| Compound | System | Theory | Remark | Stable charge state q at EF = EV (amorphous HfO2) [e] | Defect charge state with the Fermi level at the conduction band edge of amorphous HfO2 [e] |
|---|---|---|---|---|---|
| missing O atom with N added, near the boundary of amorphous HfO2 on amorphous SiO2 | 0.3 Å into the amorphous HfO2 from interface 1 | HSE06 | one site in one model; shallow levels aren't counted | 2 | -1 |
| Al-site Hf near the a-HfO2/a-Al2O3 interface | 0.4 Å into the amorphous Al2O3 from interface 1, at a site bonded to 5 O | TASK | one site in one model; shallow levels aren't counted | 1 | -1 |